First-principles data

hexagonal La2RhSi3 [P6/mmm, no. 191], neutral Rh monovacancy, 24-site supercell, all Δμ = 0 relative to the elemental phases / DFT-HSE06 (remark: doubtful: it includes the strain energy of another functional's geometry) / E_form: 2.60 eV
orthorhombic Co3FeMnNi3 [Pmmm, no. 47], substitutional vanadium on the Mn site, 1/4 substitution / DFT-PBEsol (remark: doubtful) / DOS near E_F (about ±0.4 eV): 1.147 states/eV per atom / spin polarisation near the Fermi level: -7.39 % / total spin magnetic moment of the cell: 37.63 μB / max. atomic spin moment m_s: 2.741 μB
monoclinic BaP2Pt [P2/m, no. 10] / DFT-HSE06 / DOS near E_F (about ±0.4 eV): 0.067 states/eV per atom
InGa6P7 [P1], neutral Ga vacancy (site 2 of 3), 28-atom cell, from the pure elements / DFT (LDA) (remark: doubtful: it includes the strain energy of another functional's geometry) / E_form: 4.51 eV
hexagonal AlHPRb [P63mc, no. 186], (11-20) surface, d_slab = 9.9 Å / DFT-HSE06 / calculated direct band gap: 2.385 eV
rhombohedral CuS2Sc5Se6 [R3m, no. 160] / DFT-HSE06 / formation energy per atom: -1.79 eV atom⁻¹
tetragonal SeZr [P4/nmm, no. 129] / DFT-PBEsol / calculated VBM–CBM gap: 0.00 eV
Ca2Mg3Pd [R-3m] / DFT-HSE06 / DOS near E_F (about ±0.4 eV): 0.474 states/eV per atom
TlNi3O6 [C2/m], (010) surface, 8.4 Å film / DFT-r2SCAN / average nearest-neighbor distance ⟨d_NN⟩: 1.923 angstrom / vertical distance between the film's topmost and bottommost nuclei: 6.881 angstrom / minimum interatomic distance: 1.774 angstrom
monoclinic SSeW [Pm, no. 6], atomically thin sheet, 1-layer slab / GLLB-SC / effective mass of electrons: 0.34 m_e
monoclinic F8Ni2Pt [C2/m, no. 12], (001) surface, d_slab = 12.5 Å / GAM (remark: not the ground state; doubtful: it includes the strain energy of another functional's geometry) / surface energy γ: 0.08 J/m2
AuBa3, (11-20) thin film, approximately 14 Å thick, with Ag on the outermost Au sites / DFT-HSE06 / vacuum work function: 2.43 eV